{"formula": "NbAlBa2O6", "sg": "P4/mmm, No. 123", "case": "V_O⁰ center (next to 2 Al), relative to the pure elements, supercell of 40 atoms", "xc": "MACE-MPA-0 (machine-learned potential)", "formation energy [eV]": 3.39}
{"formula": "Ru2CaSrGe2", "sg": "P4mm, No. 99", "case": "Ca_Sr⁰ center, relative to the pure elements, supercell of 24 atoms", "xc": "PET-MAD-S 1.6 (machine-learned potential)", "formation energy [eV]": -0.05}
{"formula": "Ga2GeO5", "sg": "Pnnm, No. 58", "case": "C_Ga center (5-fold site), 1 out of 8", "xc": "PBEsol+D3", "remark": "doubtful", "theoretical widest gap near the Fermi level [eV]": 1.467}
{"formula": "Zr6RuIn", "sg": "R-3", "case": "(10-10) surface, 9.3 Å film", "xc": "HSE", "density of states within about 0.2 eV of the Fermi level [states/eV per atom]": 0.724}
{"formula": "In2AuNi2", "sg": "P3m1, No. 156", "case": "Pd_Au center (6-fold site), 1 out of 6", "xc": "r²SCAN+SOC", "substitution energy [eV]": 0.05}
{"formula": "Mo3Ti2", "sg": "R-3m, No. 166", "case": "(11-20) surface, 8.8 Å thick", "xc": "DFT-LDA", "remark": "doubtful: it includes the strain energy of another functional's geometry", "surface energy [J/m2]": 2.77}
{"formula": "PdNb", "sg": "C2/m, No. 12", "case": "(1 0 0) surface, 4.5 Å thick", "xc": "HSE", "theoretical band gap [eV]": 0.00}
{"formula": "Ti2PdSi2", "sg": "C2/m", "case": "neutral Pd-on-Ti antisite (site 1 of 2), 30-atom cell, from the pure elements", "xc": "GGA-PBEsol", "formation energy [eV]": 0.79}
{"formula": "Sr3PdP4", "sg": "Immm", "case": "Ba substituting for Sr (8-fold site), 1 in 12", "xc": "optB88-vdW", "remark": "doubtful: it includes the strain energy of another functional's geometry", "substitution energy [eV]": 0.05}
{"formula": "AlRu4Ti3", "sg": "I4/mmm, No. 139", "case": "(1 0 0) surface, 4.3 Å thick", "xc": "GGA-PBEsol", "density of states within about 0.2 eV of the Fermi level [states/eV per atom]": 0.891}
{"formula": "Zr5TiN6", "sg": "P-3m1", "case": "neutral O interstitial, 36-atom cell", "xc": "DFT-LDA", "density of states within about 0.4 eV of the Fermi level [states/eV per atom]": 0.316}
{"formula": "RuTi3Sc2Li2O12", "sg": "P1, No. 1", "xc": "SevenNet-l3i5 (machine-learned potential)", "remark": "doubtful: the cell and its end members may not have kept one structure", "energy of mixing from LiScTi2O6 and LiScRu2O6 in the Pmc21 structure [meV/atom]": 14.49}